Simulation summary

| Crystal | Theory | C-H bond length in the transition state (breaking bond) [Å] | Magnitude of the imaginary frequency at the transition state in the rigid-slab approximation [cm-1] | net Bader charge of the adsorbate at the transition state [e] | Zero-point energy correction to the forward activation energy [eV] |
|---|---|---|---|---|---|
| cyclo[CH(O)CH₂CH₂CHCHCH]_ads → cyclo[CCHCH(O)CH₂CH₂CH]_ads + H_ads at the ruthenium (0001) surface | rev-vdW-DF2 | 1.65 | 819 | -0.91 | -0.16 |